First-principles data

compound; symmetry; case; functional; d_min(Rh–Rh) [Å]; closest Rh···Mo contact [Å]; d_min(Mo–Mo) [Å]
Mo (molybdenum); Im-3m, No. 229; random distribution of Rh on the Mo sublattice, N_defects/N_sites = 12.0/100; PBEsol; 2.74; 2.53; 2.54